DFT results

Calculations on Ca2ScNpN4 (space group P2/m) with r2SCAN shifted to the HSE06 gap yield a refractive index at long wavelengths of 2.65, an electronic permittivity of 7.02, a refractive index at 589 nm of 2.80, a birefringence at long wavelengths of 0.403, a birefringence at 589 nm of 0.306 and an onset of direct absorption at 1 per μm of 1.70 eV.
Calculations on Rb3ScBi2 (space group Ibam) with r2SCAN+rVV10 shifted to the HSE06 gap yield a refractive index at long wavelengths of 2.62, an electronic permittivity of 6.86, a refractive index at 589 nm of 3.28, a birefringence at long wavelengths of 0.220, a birefringence at 589 nm of 0.343 and an onset of direct absorption at 1 per μm of 1.56 eV.
Calculations on cubic Br6TcTl2 (space group Fm-3m) with r2SCAN+rVV10 shifted to the HSE06 gap yield a refractive index at long wavelengths of 2.32, an electronic permittivity of 5.40, a refractive index at 589 nm of 2.53, an onset of direct absorption at 1 per μm of 2.74 eV, a theoretical onset above band gap of 0.30 eV and an onset of direct absorption at 10 per μm of 2.83 eV.
Calculations on cubic ClHg3O4P (space group P2_13) with r2SCAN shifted to the HSE06 gap yield a refractive index at long wavelengths of 2.20, an electronic permittivity of 4.84, a refractive index at 589 nm of 2.32, a Abbe number of 13, an onset of direct absorption at 1 per μm of 3.70 eV and a theoretical onset above band gap of 0.11 eV.
With r2SCAN+rVV10 shifted to the HSE06 gap, we obtain for rhombohedral Ag3CuS2 (space group R-3m) a refractive index at long wavelengths of 2.38, an electronic permittivity of 5.65, a refractive index at 589 nm of 2.54, a birefringence at long wavelengths of 0.027, a birefringence at 589 nm of 0.057 and an onset of direct absorption at 1 per μm of 2.96 eV.
With r2SCAN+rVV10 shifted to the HSE06 gap, we obtain for C22H24Cl2Cu2F2N4O12 (space group P-1) a refractive index at long wavelengths of 1.80, an electronic permittivity of 3.23, a refractive index at 589 nm of 1.86, a birefringence at long wavelengths of 0.385, a birefringence at 589 nm of 0.456 and a Abbe number of 13.
With r2SCAN shifted to the HSE06 gap, we obtain for tetragonal AlCuSe4Si (space group I-4) a refractive index at long wavelengths of 2.51, an electronic permittivity of 6.30, a refractive index at 589 nm of 2.67, a birefringence at long wavelengths of 0.010, a birefringence at 589 nm of 0.001 and a Abbe number of 12.
With r2SCAN+U+rVV10 shifted to the HSE06 gap, we obtain for monoclinic Cl6FeGa (space group Cm) a refractive index at long wavelengths of 1.77, an electronic permittivity of 3.12, a refractive index at 589 nm of 1.83, a birefringence at long wavelengths of 0.153, a birefringence at 589 nm of 0.193 and a Abbe number of 15.